DFT results

With r²SCAN, we obtain for Mn interstitial migration in tetragonal ditungsten nitride [I4_1/amd] a Bader charge of Mn (in the lowest state) of -0.04 e, a magnetic moment of Mn (in the lowest state) of 0 μB, a relaxation volume (in the lowest state) of 16.9 Å³, a shortest Mn-N distance (in the lowest state) of 2.07 Å and a shortest Mn-W distance (in the lowest state) of 2.19 Å.